{"compound": "Mo2SSe2Te", "space_group": "P3m1, No. 156", "system": "Mo(S)^0, 24-atom supercell, elemental reference states", "method": "r2SCAN", "remark": "doubtful: it includes the strain energy of another functional's geometry", "E_f [eV]": 5.0}
{"compound": "tetragonal perovskite monostrontium ruthenate", "space_group": "I4/mcm, No. 140", "method": "PBE", "DOS near EF (about ±0.4 eV) [states/eV per atom]": 0.523, "spin polarization P close to the Fermi level [%]": -22.56, "maximum local spin moment [Bohr magnetons]": 1.206, "lab value": "SrRuO3 (perovskite, Pnma): ordered moment 1.4 μB (for Ru, neutron diffraction)"}
{"compound": "TaAsBr", "space_group": "R3m", "system": "sheet, 2 layers", "method": "PBEsol", "calculated band gap [eV]": 0.0}
{"compound": "carborundum", "space_group": "P3m1, No. 156", "system": "P(Si) (site 4 of 5), dopant: P, 2.86%", "method": "PBE", "remark": "doubtful", "total spin moment ms of the cell [Bohr magnetons]": 0.207, "maximum local spin moment [Bohr magnetons]": 0.002}